Simulation summary

diamond cubic silicon (Fd-3m), Li_{i}-V_{Si} complex, charge +1, spin 1, about Cs symmetry, nucleus: Si with 4 Si at 2.36 to 2.37 Å, 3.68 Å from the atom with the most spin, mean of 2 alike; DD-PBE0 on HSE06 geometries (remark: the isotropic part lacks core polarization); Fermi-contact hyperfine coupling a for silicon-29: -9.98 MHz; A_dip(²⁹Si) (A∥ = A_iso + 2A_dip): -2.44 MHz
sinoite (disilicon dinitride oxide), V_{O}-B_{Si} complex, charge 0, spin 1/2, about C1 symmetry, nucleus: Si with 3 N at 1.73 to 1.74 Å, with the most spin; PBEsol on HSE06 geometries (remark: the isotropic part lacks core polarization); Fermi-contact hyperfine coupling a for silicon-29: -835 MHz; A_dip(²⁹Si) (A∥ = A_iso + 2A_dip): -53.5 MHz
beta-Si3N4 (P63/m), interstitial O, charge -1, spin 1/2, about Cs symmetry, nucleus: Si with 4 N at 1.74 Å, 3.06 Å from the atom with the most spin; DD-PBE0 on HSE06 geometries (remark: this charge is never the stable one; the isotropic part lacks core polarization); Fermi-contact hyperfine coupling a for silicon-29: -0.92 MHz; A_dip(²⁹Si) (A∥ = A_iso + 2A_dip): -0.53 MHz
quartz (silica) (P3221), H_{i}-V_{Si} complex, charge 0, spin 1/2, about C1 symmetry, nucleus: Si with 4 O at 1.60 to 1.62 Å, 3.6 Å from the atom with the most spin; PBEsol on HSE06 geometries (remark: the isotropic part lacks core polarization); Fermi-contact hyperfine coupling a for silicon-29: -0.02 MHz; A_dip(²⁹Si) (A∥ = A_iso + 2A_dip): -0.29 MHz
4H-SiC (P63mc), interstitial Ni, 4H polytype, charge +1, spin 1/2, about Cs symmetry, nucleus: Si with 4 C at 1.85 to 1.89 Å, 3.79 Å from the atom with the most spin, mean of 2 alike; DD-PBE0 on HSE06 geometries (remark: the isotropic part lacks core polarization); Fermi-contact hyperfine coupling a for silicon-29: -8.30 MHz; A_dip(²⁹Si) (A∥ = A_iso + 2A_dip): -3.08 MHz
zinc-blende SiGe (F-43m), vacancy of Si next to interstitial H, an ordered alloy, charge -2, spin 1/2, about Cs symmetry, nucleus: Si with 4 Ge at 2.40 to 2.42 Å, 6.3 Å from the atom with the most spin, mean of 2 alike; DD-PBE0 on HSE06 geometries (remark: the isotropic part lacks core polarization); Fermi-contact hyperfine coupling a for silicon-29: -10.8 MHz; A_dip(²⁹Si) (A∥ = A_iso + 2A_dip): -2.29 MHz